formula	space group	theory	calculated bandgap [eV]
C₄H₄ClN₃	P2₁/c	HSE06 hybrid DFT	4.61